Simulation summary

Compound  Symmetry  Case  Theory  Remark  Result
α-Al2O3  R-3c  interstitial Rh, net spin 1 μB at charge +2 and 2 μB at charge +1  HISS  the carrier changes its orbital on the way; such barriers missed their lab check, and real ones can be far lower  classical thermal barrier for electron capture from the 1D configuration-coordinate model, starting charge state +2 1.28 eV; nonradiative electron capture barrier in the Marcus approximation, charge state +2 before capture 1.44 eV; Marcus barrier for hole capture in charge state +1 1.16 eV
alpha-quartz SiO2  P3221  interstitial O next to interstitial O, charge +1, spin 1/2, about C2 symmetry, nucleus: Si with 4 O at 1.60 to 1.64 Å, 2.75 Å from the atom with the most spin, mean of 2 alike  PBEsol on HSE06 geometries  -  atomic spin population (Voronoi partitioning) 0.000 electrons
Sn at the Σ3 (111)[1-10] STGB of Mo (bcc)  -  dopant on Mo site, 1.45 dopant atoms/nm²  r²SCAN + Landauer transport  this method missed its lab check on pure metals' clean boundaries; may not be converged  RA_doped − RA_clean 0.076 fΩ m²; specific resistance 0.863 fΩ m²; mean electron reflectivity 51.1 %; Landauer conductance per unit area 0.5916 ×10¹⁵ S/m²
HfN (hafnium(III) nitride)  Fm-3m, cubic  vacancy-assisted Mn migration, Hf-site substitutional–vacancy pair, vacancy also on the Hf site  optB86b-vdW on r²SCAN geometries  the same calculation in r2SCAN missed its lab check  activation energy of diffusion at a fixed vacancy concentration 3.37 eV
gas-phase dissociative electron attachment e⁻ + Bi(vinyl)2 → Bi(vinyl)⁻ + C2H3  -  -  CCSD(T)//ωB97X-D3(BJ)  not checked against measurements  thermodynamic threshold energy at 0 K 0.96 eV
InGaZnO4 (indium gallium zinc oxide)  P2/m, monoclinic  vacancy–W defect pair (Va_Zn–W_In), Ga and Zn ordered in rows, charge +2, spin 1/2, on the In site with 6 O at a mean 2.19 Å, about C1 symmetry, nucleus: In with 6 O at 2.13 to 2.29 Å, 3.27 Å from the atom with the most spin  DD-PBE0 on HSE06 geometries  not fully relaxed; the isotropic part lacks core polarization  A_iso(¹¹⁵In) -11.8 MHz; axial hyperfine parameter b for indium-115 (with A∥ = a + 2b) -0.17 MHz
O2(ads) on bare cubic-phase TaN(100), distorted  -  not dissociated, surface concentration 0.65E14 cm-2  rev-vdW-DF2  the thin slab distorts; the surface is metastable, as it has a lower form; at best metastable, as a reacted form is lower in r2SCAN+rVV10  min. d(O–Ta), adsorbate O to surface Ta 1.99 Å
vapor-phase conversion of RhCl3 and Al(C2H5)3 into Rh(C2H5)Cl2 and Al(C2H5)2Cl by exchange of ligands  -  -  r²SCAN-D4//ωB97X-D3(BJ)  not checked against measurements; a ground state's spin is unsure  relative enthalpy ΔH of the singlet TS in step 2 of 2 at 298 K (separated reactants as zero) -250.6 kJ/mol
amorphous In-Ga-Zn oxide (In:Ga:Zn = 2:1:2)  -  H atom (of a hydroxyl; nearest O at 0.983 and 1.79 Å; its O has Zn at 1.97 Å (which has 5 O), In at 2.25 Å (6 O)) at interstitial H (charge +1; as a hydroxyl; nearest metals Ga at 2.3 Å, Zn at 2.5 Å, In at 2.5 Å, Ga at 2.6 Å and Zn at 2.9 Å)  LAK on r²SCAN geometries  such values missed their lab check, which had only other elements; a learned potential made the glass  ²H quadrupole coupling constant C_Q 0.235 MHz; quadrupolar asymmetry parameter η_Q 0.07
chlorine–nickel neutral-atom pair in isolation  -  head-on approach along the lowest potential curve found, at the stated c.m. energy  scalar-relativistic MP2  not checked against measurements  classical turning point at 1000 eV 0.4842 Å; classical turning point at 3000 eV 0.3245 Å
gas-phase ligand exchange IrCp(CO)2 + AlH3 → IrH(CO)2 + AlH2Cp  -  -  CCSD(T)//ωB97X-D3(BJ)  not checked against measurements  heat of reaction ΔH at 298 K 137.8 kJ/mol
pristine tetragonal SrTiO3(001) with SrO termination  -  etch step CF3I(g) → CF3 (on 1 O and 2 Sr) + I (on 2 Sr) (CF3I breaking its C-I bond), 1.21 nm^2 surface supercell  HSE06-D3(BJ)//r²SCAN+rVV10  not checked against measurements  reaction barrier with respect to the adsorbed reactant 2.01 eV; transition state energy with respect to the separated reactants 0.93 eV; barrier height for the reverse reaction 4.88 eV
zb-Al0.75Sc0.25N:Hf with Hf on 18.8% of cation sites and compensating cation vacancies on 6.25%  -  zero stress, one Al24Sc12Hf9N48 special quasirandom structure (SQS)  HSE06 on r²SCAN+rVV10 geometries  not checked against measurements  valence band edge relative to the wurtzite VBM, with levels aligned at the anions 0.03 eV; ΔE_c relative to wurtzite (anion-aligned) -0.49 eV
amorphous TiN  -  melt-quenched, atoms at rest  r²SCAN + Kubo-Greenwood on PBEsol geometries  this method missed its lab check on glasses; one sample is partly crystalline; a learned potential made the glass  residual electrical resistivity 253 uOhm cm
the gas-phase dissociation RuH2(CO)4 → RuH(CO)4 + H  -  -  B2GP-PLYP-D3(BJ)//ωB97X-D3(BJ)  not checked against measurements  ΔE_diss(0 K) 2.99 eV
bare buckled-dimer Si(100)-p(2×2) surface  -  band of the umbrella of CH3 bonded to Si (3 modes per cell) at the reacting site after the step SiMe3(NMe2) → SiMe3* + NMe2*, supercell cross-section 1.2 nm²  rev-vdW-DF2  not checked against measurements; the product may have lower forms  infrared intensity per cell for polarization perpendicular to the surface 4.9 km/mol